PBEsol on HSE06 geometries run on α-alumina, iron-for-aluminum substitution, charge -1, spin 2, about C1 symmetry, nucleus: Al with 6 O at 1.86 to 1.99 Å, 3.44 Å from the atom with the most spin finished: aluminum-27 nuclear quadrupole coupling eQV_zz/h = -4.83 MHz, spin density integrated over the atom's Voronoi cell = 0.003 electrons
r²SCAN+rVV10 run on MoF6 adsorbed on bare anatase TiO2(101), coverage 0.86 per nm², intact (remark: at best metastable, as a reacted form is lower in r2SCAN+rVV10) finished: surface distortion energy = 1.10 eV, adsorbate deformation energy = 1.99 eV, ΔE_int of the deformed adsorbate and slab = -3.74 eV, non-local dispersion part of the adsorption energy = -0.40 eV
r²SCAN run on amorphous Ga-Zn oxide (Ga:Zn = 1:5), metal with the most spin at an O vacancy holding one H (charge 0; with one electron trapped on metals) (remark: not checked against measurements; a learned potential made the glass; this method's Ga and In couplings were 30 to 70% too small in two measured radicals; the isotropic part lacks core polarization; such forms are almost never the stable ones; some sites may ionize in a larger cell; some sites aren't minima in HSE06) finished: isotropic ⁶⁹Ga hyperfine coupling (mean over 6 sites where that is Ga) = 1560 MHz, isotropic ⁶⁹Ga hyperfine coupling (lowest of 6 sites where that is Ga) = 1032 MHz, isotropic ⁶⁹Ga hyperfine coupling (highest of 6 sites where that is Ga) = 2161 MHz, scatter (1σ) of the isotropic ⁶⁹Ga hyperfine coupling (over 6 sites where that is Ga) = 406 MHz
HSE06 run on zinc-blende GaAs in F-43m, As on Ga's site, charge +1, spin 1/2, about Td symmetry, nucleus: As with 4 As at 2.53 to 2.54 Å, part of the defect, 2.53 Å from the atom with the most spin (remark: the isotropic part lacks core polarization; in a test radical the isotropic part was over 25% off the all-electron value) finished: A_iso(⁷⁵As) = 2904 MHz, axial hyperfine interaction parameter b for ⁷⁵As (where A∥ = a + 2b) = 0.00 MHz
HSE06 on r²SCAN geometries run on amorphous In-Ga-Zn oxide (In:Ga:Zn = 1:3:6), O atom (bonded to 2 Ga and 2 Zn at 1.88 to 2.05 Å), defect-free, quenched sample 4 (remark: such values missed their lab check; a learned potential made the glass) finished: NQCC C_Q for ¹⁷O = 2.62 MHz
GGA-PBEsol run on rhodium in #225, atomic O adsorbate on the (111)-oriented surface, surface: vicinal (557) (no reconstruction), step: type A (close-packed, square microfacet), terrace width: 13.1 Å, coverage: 1 O per 8.0 Å of step, site: terrace-center fcc, coordination: 3 terrace Rh finished: z − z(unrelaxed terrace) = 1.23 Å, nearest O–Rh separation = 1.98 Å
RPBE on rescaled r²SCAN geometries run on Ru in P63/mmc, free-standing 0.64 nm thick (0001) film, 3 atomic layers, with 7.9 F atoms/nm² adsorbed in an ordered layer on the top face (remark: this method missed its lab check on elements' work functions) finished: electron work function W, mean of the top and bottom sides = 5.64 eV
scalar-relativistic r²SCAN run on aluminum–tin neutral-atom pair in isolation, lowest electronic state found, interaction energy divided by the bare nuclear Coulomb repulsion (remark: not checked against measurements) finished: ratio of the interatomic potential to the unscreened nuclear Coulomb repulsion at 1.2 Å = 0.00593, ratio of the interatomic potential to the unscreened nuclear Coulomb repulsion at 1.3 Å = 0.00433, ratio of the interatomic potential to the unscreened nuclear Coulomb repulsion at 1.4 Å = 0.00317, ratio of the interatomic potential to the unscreened nuclear Coulomb repulsion at 1.5 Å = 0.00228, ratio of the interatomic potential to the unscreened nuclear Coulomb repulsion at 1.6 Å = 0.00160, ratio of the interatomic potential to the unscreened nuclear Coulomb repulsion at 1.8 Å = 0.000642
ωB97M-V/SMD//B3LYP-D4 with 12 explicit outer waters and a learned potential's vibrations run on aqueous conversion of [Cu(C2O4)(OH)]²⁻ (linear, singlet, ligand bound by 1 carboxyl O) to [Cu(C2O4)(OH)]²⁻ (T-shaped, singlet, ligand bound by 2 carboxyl O), ligand, in any protonation state: oxalate (remark: not checked against measurements; unsure by about 10 kJ/mol) finished: standard Gibbs energy change at 25 °C = 29.0 kJ mol⁻¹
r²SCAN-D4//ωB97X-D3(BJ) run on reactant complex of the gas-phase reaction HfCpCl3 + C6H5OH → Hf(OC6H5)Cl3 + CpH, singlet; second reactant: a molecular model of a phenolic hydroxyl; surface modeled: an oxidised carbon mask, or a resist (remark: not checked against measurements) finished: enthalpy relative to the separated reactants at 298 K = -30.9 kJ mol⁻¹
HSE06 (partly with r²SCAN force constants) + T-matrix and Boltzmann transport run on zinc-blende aluminum arsenide in #216, germanium-for-arsenic substitution, q = -1, no scattering by free electrons or holes (remark: the same calculation in r2SCAN missed its lab check on dopants that give free carriers; the defect's scattering is probably a little low; the change in the bonds probably reaches beyond the atoms calculated) finished: defect density required to reduce the lattice thermal conductivity by 10% at 300 K = 4.7e+19 per cm³, defect density required to reduce the lattice thermal conductivity by 50% at 300 K = 8.6e+20 per cm³
r²SCAN+rVV10 run on bare W(110), reaction Hf(NMe2)4 → C8H23HfN4* + H* (by C-H scission; Hf(NMe2)4 = tetrakis(dimethylamido)hafnium) at a full inhibitor layer of pyridine (bound by pyridine → C5H4N* + ½ H2; 4.7 per nm²), less one molecule per cell,, 1.48 nm² cell (remark: the inhibitors move aside, over an unknown barrier) finished: dTS(C–H), reacting atoms = 1.66 Å, dTS(H–W), reacting atoms = 1.82 Å, dTS(C–W), reacting atoms = 2.65 Å
r²SCAN on r²SCAN+rVV10 geometries run on hydroxylated monoclinic HfO₂(1̄11) surface (2.3 terminal OH/nm², 2.3 bridging OH/nm²), C atom (in C3H8HfN; bonded to 2 H, N and C) of the adsorbed product of the step O-H* + (O)2Hf(NEtMe)2* → (O)3Hf(NEtMe)* + HNEtMe (earlier: Hf(NEtMe)4 binds at O-H and loses NEtMe as HNEtMe, then the grafted group loses NEtMe as HNEtMe to another O-H), coverage 0.76 × 10¹⁴ cm⁻² (remark: the product may have lower forms) finished: Bader effective charge of carbon in the ground state = 0.36 e, final-state partial charge on C from Bader analysis, including the charge of the core hole = -0.72 e, adsorbate Bader electron gain in the core-hole state (overstates charge transfer) = 0.17
GGA-PBEsol run on La-substituted polar orthorhombic Hf₀.₅Zr₀.₅O₂ with La on 6.25% of cation sites and 1.56% of the O sites vacant to compensate it, (111)-oriented film at -1% epitaxial strain, biaxial, one Hf₁₅Zr₁₅La₂O₆₃ special quasirandom structure, uniform switching through the Pbcm phase, oxygen ions passing through the cation planes (remark: not checked against measurements) finished: ferroelectric switching barrier = 133.9 meV per formula unit, reaction energy of polarization switching, E_final − E_initial, without dopant rearrangement = 8.3 meV per formula unit, half the switched polarization along c = 64.7 μC cm⁻²
a collision-limit estimate on r²SCAN-D4//PBE0-D3(BJ) with Lindemann falloff run on gas-phase reaction Al(N(CH3)2)2(EtCp) → Al(N(CH3)2)2 + EtCp (remark: not checked against measurements) finished: upper bound on the rate constant as log10(k/s⁻¹), 300 °C, 100 Pa N₂ = -5.6
HSE06 run on diamond cubic silicon, substitutional thallium atom, charge 0, spin 1/2, about C3v symmetry, nucleus: Si with 4 Si at 2.35 to 2.36 Å, 7.89 Å from the atom with the most spin, mean of 3 alike (remark: probably depends on the cell's size; the isotropic part lacks core polarization) finished: weakest principal silicon-29 hyperfine coupling = -0.30 MHz, ²⁹Si A-tensor principal component of second-largest magnitude = -0.53 MHz, largest-magnitude principal value of the ²⁹Si hyperfine tensor = -5.38 MHz